First-principles data

Q: What does r2SCAN give for simple cubic BaBiO3?
A: The reflectance contrast between polarisations at 633 nm is 0 points, the mean interband contribution to Im ε between 800 and 2500 nm is 0.0, the average 700–1350 nm optical absorption per particle volume for a small spherical nanoparticle in water is 40.8 μm² per μm³ and the average 400–700 nm optical absorption per particle volume for a small spherical nanoparticle in water is 4.3 μm² per μm³.

Q: What does r2SCAN give for Au2CdP8 [P21/c]?
A: The density is 5.77 g/cm^3, the formation energy with respect to competing phases is 49 meV atom⁻¹ and the atomization energy per atom is 3.27 eV per atom.

Q: What does r2SCAN give for Bi2TeSe2 [R3m]?
A: The net spin moment is 0.00 Bohr magnetons per atom.

Task: estimate the r2SCAN+rVV10 result for CaAl3(NO2)F12 [R-3m].
Answer: compression modulus 51 GPa

Q: What does Boltzmann equation in the hybrid HSE06, with Ga's mass set to 27 give for GaAlO3 [R-3] (temperature: 300, mass of: Ga, mass: 27.0)?
A: The κC/(κP + κC) at T = 300 K (phonon BTE, HSE06, mass substitution on one element) is 3.00 %, the proportion of heat-carrying phonon scattering due to 4-phonon interactions at 300 K (Peierls-Boltzmann equation, HSE06 hybrid functional, one element assigned a different mass) is 3.9 %, the Λ50% of κL accumulation (300 K, BTE, HSE06, one element's mass changed) is 41.7 nm, the a-axis lattice thermal conductivity at 300 K (BTE, HSE06, atomic mass of one element modified) is 23.15 W/(m·K), the BTE-calculated LTC along the b axis at 300 K using the HSE06 hybrid functional with one element assigned a different mass is 23.15 W/(m·K) and the c-axis κL at 300 K (HSE06, phonon BTE, one element's mass modified) is 22.76 W/(m·K).

Q: What does r2SCAN give for the (210) surface of Ru2AlGe [Fm-3m]?
A: The surface energy γ is 2.28 J m-2.

Task: estimate the r2SCAN result for CsRbZrTe3 [Pbcm].
Answer: cell volume per atom 44.3 A^3/atom

Task: estimate the Boltzmann equation in PET-MAD, on a structure that the potential relaxed and DFT didn't result for CsLaZnTe3 [Cmcm] (temperature: 300).
Answer: direction-averaged lattice thermal conductivity at 300 K from the phonon BTE with a machine-learning interatomic potential 0.67 W/(m·K), lattice thermal conductivity along the most conductive direction at 300 K from the Boltzmann transport equation with a machine-learned potential 1.13 W/(m·K), smallest eigenvalue of κ_lat (ML potential, phonon BTE, T = 300 K) 0.22 W/(m·K), ratio of maximum to minimum directional lattice thermal conductivity at 300 K from the Boltzmann transport equation with a machine learning interatomic potential 5.11, average isotopically pure lattice thermal conductivity at 300 K (BTE, machine-learning potential) 0.67 W/(m·K) and mean frequency-normalised phonon linewidth at 300 K from MLIP-based Boltzmann transport 3.36 %

Q: What does HSE06 give for AgPa3N4S2 [R3m]?
A: The optical permittivity ε_opt is 8.06, the min ω_opt(Γ) is 39 cm-1 and the highest Γ-point phonon frequency including LO–TO splitting is 738 cm-1.

Task: estimate the r2SCAN+D4 result for PtAg2H2 [Cmcm].
Answer: compression modulus 74 GPa

Task: estimate the r2SCAN result for ZrNbB2S [P3m1].
Answer: formation energy with respect to competing phases 113 meV atom⁻¹ and density of states at the Fermi level 0.36 per eV per atom

Task: estimate the strained cells' levels (r2SCAN, without spin-orbit coupling) result for Au4SiSe4 [I-42m] (temperature: 900, bands: hse06, carriers: holes, doping: 19).
Answer: deformation potential E_def of the valence band 1.6 eV